Simulation summary

- CsRbPdH2 in Cmcm: HSE average bond length from Rb to its 5 closest atoms 3.121 angstrom